Simulation summary

TiNbMo$_4$Ru$_2$(11-20) surface (R-3m, no. 166), d$_{slab}$ = 4.4 Å by PET-MAD-S 1.6 (machine-learned potential) → surface formation energy 2.48 J/m2
V3Cr5 (P4/mmm), (110) surface, 6.1 Å film by PET-OMat-S (machine-learned potential) → surface formation energy 3.01 J/m2